{"formula": "cubic LaSr3", "sg": "Pm-3m", "xc": "PET-OMAD-S (machine-learned potential)", "remark": "doubtful: the cell and its end members may not have kept one structure", "energy of mixing from Sr and La in the Fm-3m structure [meV/atom]": 223.2}